First-principles data

| compound | system | theory | remark | quadrupole coupling eQVzz/h of ²³Na [MHz] | net spin on the atom (in its Voronoi cell) [electrons] |
|---|---|---|---|---|---|
| B1 MgO | Na$_{\mathrm{Mg}}$–Ga$_{\mathrm{Mg}}$ center, charge -1, spin 1/2, about C2v symmetry, nucleus: Na with 6 O at 2.21 to 2.23 Å, part of the defect, 2.89 Å from the atom with the most spin | DD-PBE0 on HSE06 geometries | this charge is never the stable one | 0.48 | 0.001 |